Calculated properties

[PBE0-D3(BJ)/SMD//B3LYP-D4] aqueous acid attack by H3O⁺ on cluster-modeled SnO2 (Sn(OH)3-OSn(OH)3) with hydrolytic Sn-O bond rupture, microsolvated by 2 additional H2O, c(etchant) = 1 mol/L, bond hydrolysis (remark: this method missed its lab check; in ωB97M-V/SMD it lies below a neighboring minimum, so is no barrier from that side; includes the metal's uptake of water; the metal may hold too few waters; forms with a further bridge, which can be much lower, were left out): Gibbs free energy of activation for Sn–O bond cleavage at 25 °C relative to the separated reactants = -28.2 kJ mol⁻¹
[PBE0-D3(BJ)/SMD//B3LYP-D4] OH⁻ attack on Si(SiH3)3–Br (molecular model of silicon after a halogen etch) in water with rupture of the Si–Br bond, 4 additional explicit water molecules, 1 M etchant, direct pathway without adduct formation (remark: this method missed its lab check; no saddle was found, so a constrained structure stands in for it): Gibbs energy of activation Δ‡G at 25 °C referenced to the separated reactants (Si–O bond making, Si–Br bond breaking, hydrogen transfer) = 35.8 kJ mol⁻¹
[ωB97M-V/SMD//B3LYP-D4] Ge-H bond oxidation by H2O2 with HF in aqueous solution, GeH(SiH3)2-H cluster model of SiGe, +3 explicit H2O, [preassociated etchant] = 1 M, one-step oxidation (remark: this method missed its lab check; probably too high, as this functional overestimates saddles with a long O-O bond): activation Gibbs energy ΔG‡ with respect to separated reactants, Ge–O and H–O bonds forming, Ge–H and O–O bonds breaking, H transfer, 25 °C = 148.4 kJ mol⁻¹
[ωB97M-V/C-PCM//B3LYP-D4] NH3-aided aqueous reaction of water with the In2O3 model cluster In(OH)2(H2O)-OIn(OH)2(H2O) that breaks the In–O bond, microsolvated by 3 additional H2O, c(etchant) = 1 mol/L, bond hydrolysis (remark: this method missed its lab check; in ωB97M-V/SMD it lies below a neighboring minimum, so is no barrier from that side; includes the metal's uptake of water; the metal may hold too few waters; forms with a further bridge, which can be much lower, were left out): Gibbs free energy of activation for In–O bond cleavage at 25 °C relative to the separated reactants = -44.5 kJ mol⁻¹
[r²SCAN-D4/SMD//B3LYP-D4] aqueous acid attack by H3O⁺ on cluster-modeled SiGe (GeH(SiH3)(OH)-SiH3) with hydrolytic Ge-Si bond rupture, 3 additional explicit water molecules, 1 M etchant, direct pathway without adduct formation (remark: this method missed its lab check; a structure keeps a stray imaginary mode; probably too high, as the hydronium must stay beside the bond): Gibbs energy of activation Δ‡G at 25 °C referenced to the separated reactants (Ge–O bond making, Ge–Si bond breaking, hydrogen transfer) = 177.8 kJ mol⁻¹
[ωB97M-V/C-PCM//B3LYP-D4] the aqueous cleavage of the Ga-O bond of Ga(OH)2(H2O)-OZn(OH)(H2O)2 (a cluster model of an oxide of In, Ga, Zn or Sn, such as IGZO or ITO) by water, 3 further explicit waters, in pure water, hydrolysis (remark: this method missed its lab check; includes the metal's uptake of water; the metal may hold too few waters; forms with a further bridge, which can be much lower, were left out): Gibbs free energy of activation for Ga–O bond cleavage at 25 °C relative to the separated reactants = 23.0 kJ mol⁻¹
[r²SCAN-D4/SMD//B3LYP-D4] aqueous H2O2/H3O⁺ oxidation of the Ge-Si bond in the SiGe model cluster GeH2(SiH3)-SiH3, +3 explicit H2O, [preassociated etchant] = 1 M, one-step oxidation (remark: this method missed its lab check): transition-state Gibbs free energy relative to separated reactants, Ge-O and Si-O formation, Ge-Si and O-O cleavage and 2 H transfers at 25 °C = 97.6 kJ mol⁻¹
[LC-ωPBE-D3(BJ)/SMD//B3LYP-D4] aqueous Ge-Si oxidation by CH3CO3H (SiGe cluster model: GeH(SiH3)2-SiH3), 3 additional explicit water molecules, 1 M etchant, single-step oxidation (remark: this method missed its lab check): transition-state Gibbs free energy relative to separated reactants, Ge-O and Si-O formation, Ge-Si and O-O cleavage and 4 H transfers at 25 °C = 123.0 kJ mol⁻¹